First-principles data

At the r2SCAN+rVV10 level, (cyclopentadienyl)tris(dimethylamido)hafnium adsorbed on a full inhibitor layer of HCOOH (bound by HCOOH → CHO2* + ½ H2; 7.6 per nm²), less one molecule per cell, on pristine Ru(0001) (lateral cell area: 1.57 nm²) shows a d(Hf_mol···H_inh), shortest of 2.98 Å, a Δz of the precursor's Hf from the undisturbed layer's top heavy atom, positive above it of 3.8 Å and a net charge of the adsorbed molecule by Bader charge analysis of 0.03 e.
At the r2SCAN+rVV10 level, (cyclopentadienyl)tris(dimethylamido)hafnium adsorbed on a full inhibitor layer of HCOOH (bound by HCOOH → CHO2* + ½ H2; 7.4 per nm²), less one molecule per cell, on pristine W(110) (lateral cell area: 1.48 nm²) shows a d(Hf_mol···H_inh), shortest of 2.93 Å, a Δz of the precursor's Hf from the undisturbed layer's top heavy atom, positive above it of 3.7 Å and a net charge of the adsorbed molecule by Bader charge analysis of 0.02 e.
According to r2SCAN+rVV10, tetrakis(dimethylamido)hafnium adsorbed on a full inhibitor layer of butanoic acid (bound by nPrCOOH + NH2* → C4H7O2* + NH3; 4.3 per nm²) on amorphous Si3N4 surface with 4.3 NH2 nm⁻² and 4.3 NH nm⁻² (lateral cell area: 1.16 nm²) (remark: one patch of a glass that a learned potential made; the slab has a lower form) has a d(Hf_mol···H_inh), shortest of 3.34 Å, a Δz of the precursor's Hf from the undisturbed layer's top heavy atom, positive above it of 2.2 Å and a net charge of the adsorbed molecule by Bader charge analysis of 0.02 e.
At the r2SCAN+rVV10 level, HfCl4 adsorbed on a full inhibitor layer of butylamine (bound by BuNH2 → C4H10N* + ½ H2; 6.1 per nm²) on pristine Cu(111) (lateral cell area: 1.48 nm²) shows a d(Hf_mol···H_inh), shortest of 2.92 Å, a Δz of the precursor's Hf from the undisturbed layer's top heavy atom, positive above it of 3.7 Å and a net charge of the adsorbed molecule by Bader charge analysis of -0.01 e.
At the r2SCAN+rVV10 level, HfCl4 adsorbed on a full inhibitor layer of butylphosphonic acid (bound by BuPO3H2 → PC4H10O3* + ½ H2; 5.9 per nm²) on bare Mo(110) (1.54 nm² cell) shows a d(Hf_mol···H_inh), shortest of 2.84 Å, a Δz of the precursor's Hf from the undisturbed layer's top heavy atom, positive above it of 3.3 Å and a net charge of the adsorbed molecule by Bader charge analysis of -0.07 e.
At the r2SCAN+rVV10 level, tetrakis(dimethylamido)hafnium adsorbed on a full inhibitor layer of aniline (bound by aniline → C6H6N* + ½ H2; 4.5 per nm²) on clean (100)-oriented TiN surface (lateral cell area: 1.78 nm²) (remark: its electronic state is in doubt) shows a d(Hf_mol···H_inh), shortest of 3.19 Å, a Δz of the precursor's Hf from the undisturbed layer's top heavy atom, positive above it of 3.8 Å and a net charge of the adsorbed molecule by Bader charge analysis of 0.01 e.
At the r2SCAN+rVV10 level, tetrakis(dimethylamido)hafnium adsorbed on a full inhibitor layer of dichlorodimethylsilane (bound by SiMe2Cl2 + H* → SiC2H6Cl* + HCl; 2.8 per nm²), less one molecule per cell, on amorphous SiO2 with 4.1 OH per 100 Å² of surface (lateral cell area: 1.45 nm²) (remark: one patch of a glass that a learned potential made; the slab has a lower form) shows a d(Hf_mol···H_inh), shortest of 3.35 Å, a Δz of the precursor's Hf from the undisturbed layer's top heavy atom, positive above it of 1.6 Å and a net charge of the adsorbed molecule by Bader charge analysis of 0.02 e.
According to r2SCAN+rVV10, HfCl4 adsorbed on a full inhibitor layer of 2,2,6,6-tetramethyl-3,5-heptanedione (enol) (bound by Hthd + OH* → C11H19O2* + H2O; 1.7 per nm²) on amorphous HfO2 with 6.7 OH per nm² (1.19 nm² cell) (remark: one patch of a glass that a learned potential made) has a d(Hf_mol···H_inh), shortest of 3.09 Å, a Δz of the precursor's Hf from the undisturbed layer's top heavy atom, positive above it of -0.1 Å and a net charge of the adsorbed molecule by Bader charge analysis of 0.00 e.
At the r2SCAN+rVV10 level, HfCl4 adsorbed on a full inhibitor layer of butanethiol (bound by BuSH → C4H9S* + ½ H2; 6.1 per nm²), less one molecule per cell, on pristine Co(0001) (lateral cell area: 1.47 nm²) shows a d(Hf_mol···H_inh), shortest of 3.46 Å, a Δz of the precursor's Hf from the undisturbed layer's top heavy atom, positive above it of 1.9 Å and a net charge of the adsorbed molecule by Bader charge analysis of 0.00 e.
According to r2SCAN+rVV10, HfCl4 adsorbed on a full inhibitor layer of acetic acid (bound by AcOH → C2H3O2* + H*; 3.2 per nm²), less one molecule per cell, on bare TiSi2 (C54) (001) (lateral cell area: 1.57 nm²) (remark: the slab has a lower form) has a d(Hf_mol···H_inh), shortest of 1.98 Å, a shortest distance from the molecule's Hf to the surface's Si of 2.77 Å, a shortest distance from the molecule's Cl to the surface's Ti of 2.42 Å, a Δz of the precursor's Hf from the undisturbed layer's top heavy atom, positive above it of -1.6 Å and a net charge of the adsorbed molecule by Bader charge analysis of -0.52 e.